Computed values

AgGaO2 (P3m1), (11-20) surface, 4.7 Å film
functional: PBE
ionization potential: 6.14 eV

Bi2STe2, two-dimensional crystal
functional: HSE06@PBE
ionization potential: 5.78 eV